DFT results

* Pca2₁ Hf0.5Zr0.5O2 with La on 6.25% and Ta on 6.25% of the cation sites, clamped to the polar phase's (001) plane at +2% biaxial strain, in its own lowest orientation, one quasi-random Hf14Zr14La2Ta2O64 cell: r2SCAN+rVV10 effective coordination number of Ta 6.1, mean bond length of Ta 2.036 Å, effective coordination number of O 3.2, mean bond length of O 2.142 Å
* P42/nmc tetragonal HfO2 containing 3.12% magnesium and 6.25% tantalum on the metal sites, stress-free, one quasi-random Hf29Ta2MgO64 cell: r2SCAN+rVV10 effective coordination number of Ta 5.2, mean bond length of Ta 1.975 Å, effective coordination number of Hf 6.5, mean bond length of Hf 2.131 Å, effective coordination number of Mg 5.5, mean bond length of Mg 2.100 Å
* non-polar orthorhombic (Pbcn) HfO2 with Sr on 6.25% of the cation sites and Ta on 12.5% of the cation sites, stress-free, one quasi-random Hf26Ta4Sr2O64 cell: r2SCAN+rVV10 effective coordination number of Ta 5.6, mean bond length of Ta 1.985 Å, effective coordination number of Hf 5.8, mean bond length of Hf 2.084 Å, effective coordination number of Sr 6.5, mean bond length of Sr 2.429 Å